{"compound": "MoAs2", "space_group": "Cmc21", "method": "r²SCAN+SOC", "electronic density of states near the Fermi level (within about 0.2 eV) [states/eV per atom]": 0.172}
{"compound": "(010) monoclinic K2CdSbH surface", "space_group": "P21/m", "system": "9.6 Å thick film", "method": "BLYP+D3", "E_vac − E_CBM [eV]": 1.26}